Computed values

According to r2SCAN+rVV10, a surface Si atom (bonded to 3 O, and to O of the adsorbate; 2.3 Å below the adsorbate-free surface's top heavy atom) beside reacted CO2 (turned into C2H3O2 (with CH3 from the slab, on Si)) on CH3-terminated α-cristobalite SiO2(101) (4.9 Si-CH3/nm²) (surface concentration Γ = 0.61 nm⁻²) (remark: other products may be lower) has a shortest Si–O bond length of 1.60 Å, a maximum bond distance r_max(Si–O) of 1.61 Å and a bond length between surface Si and adsorbate O of 1.67 Å.